Formula  Space group  Case  Theory  Result  lab value
δ-TiH2  Fm-3m  -  r2SCAN  E_form -0.55 eV/atom  formation enthalpy = -144 kJ/mol (cubic, 298 K)
TiSiC2  P-4m2  -3% biaxial strain in the (110) plane  PBEsol  cell volume per atom 11.3 A^3/atom  -
rhombohedral KYS2  R-3m, no. 166  -  WC  lowest zone-centre optic mode frequency (negative when imaginary) 110.8 1/cm  -
hexagonal La2O2S  P-3m1  at 8 GPa  HSE06@PBE  theoretical smallest direct gap 5.002 eV  -